First-principles data

compound & space group & case & method & volume per atom [A^3/atom] \\
\hline
Y8Si & P21/c & no spin & DFT-r2SCAN & 31.5 \\
bismuth ruthenium oxide Bi2RuO7 & Cmcm & - & r2SCAN+rVV10 & 14.9 \\
Ga2O & P-1 & - & DFT-r2SCAN & 16.5 \\
Mg-Fe-Cu-Al compound MgFe3Cu2Al4 & P4/mmm & no spin & r2SCAN+rVV10 & 12.4 \\
Sr4Sb2O9 & P21/c & - & DFT-r2SCAN & 14.5 \\
Zr5GaBi2 & P4/mmm & - & r2SCAN+rVV10 & 22.0 \\
titanium ruthenium germanide Ti4RuGe & F-43m & - & DFT-r2SCAN & 16.7 \\
AuNSSi & P4/nnc & - & r2SCAN+rVV10 & 17.0 \\
tungsten carbide W3C2 & Amm2 & - & DFT-r2SCAN & 11.6 \\
ScRu3Ge & Pnma & - & DFT-r2SCAN & 15.1 \\
aluminum ruthenium oxide Al4Ru3O12 & P2_1/c & - & DFT-r2SCAN & 9.4 \\
FMnSe3V & P3m1 & - & r2SCAN+rVV10 & 19.0 \\